First-principles data

| Formula | System | Functional | Remark | Result |
|---|---|---|---|---|
| α-cristobalite SiO2(101) with 4.9 single silanols per nm² | O atom (in C2H7O2Si; bonded to H and O; accepting an H bond from O, donating an H bond to O) of the adsorbed product of the step O-SiMe2(NMe2)* + H2O2 → O-SiMe2(OOH)* + HNMe2 (earlier: SiMe2(NMe2)2 binds at O-H and loses NMe2 as HNMe2), coverage 0.61 per nm² | HSE06 ΔSCF on r²SCAN+rVV10 geometries | its lab check passed, but had no case like this; the product may have lower forms; less sure, as electrons probably drifted into a level that the hole pulls down | oxygen 1s ionisation energy referred to the adsorbate-free surface's vacuum level after calibration against a single measured line 539.38 eV; ΔBE(O 1s) vs. the substrate peak 1.43 eV |
| unsupported 8-cation-layer (011) slab cleaved from ferroelectric o-Hf0.5Zr0.5O2 (Pca21) | polar axis c, Hf and Zr in alternate planes, with 1 HF taken up on each face per 37 Å² cell | one-shot HSE06 on r²SCAN+rVV10 orbitals and geometries | this method missed its lab check; it may have no barrier to the lower form; sensitive to the arrangement of H; only metastable; the k-mesh can miss a band edge | E_vac − E_VBM(bulk) at the positive polar surface 7.77 eV; bulk-referenced ionization potential of the negatively polarized surface 9.70 eV |